Relaxed structures from a DFT study of a free-standing 1.07 nm thick (111) film of ScAl (Pm-3m); 11 atomic layers, both faces Al-terminated

They can include metastable forms, forms that only their symmetry keeps from distorting, and reference structures, such as a clean host or a free molecule. Many lattices were held, and may come from another functional.

A film (6 Al and 5 Sc atoms), relaxed in PBEsol:
11
Lattice="4.7708 0 0 2.3854 4.1317 0 0 0 24.7" pbc="T T F"
Al 4.771 2.754 7.666
Sc 0 0 8.477
Al 2.385 1.377 9.327
Sc 4.771 2.754 10.434
Al 0 0 11.391
Sc 2.385 1.377 12.35
Al 4.771 2.754 13.309
Sc 0 0 14.266
Al 2.385 1.377 15.373
Sc 4.771 2.754 16.223
Al 0 0 17.034

A film (6 Al and 5 Sc atoms), relaxed in r2SCAN:
11
Lattice="4.7708 0 0 2.3854 4.1317 0 0 0 24.7" pbc="T T F"
Al 4.771 2.754 7.627
Sc 0 0 8.411
Al 2.385 1.377 9.309
Sc 4.771 2.754 10.418
Al 0 0 11.375
Sc 2.385 1.377 12.35
Al 4.771 2.754 13.325
Sc 0 0 14.282
Al 2.385 1.377 15.391
Sc 4.771 2.754 16.289
Al 0 0 17.073
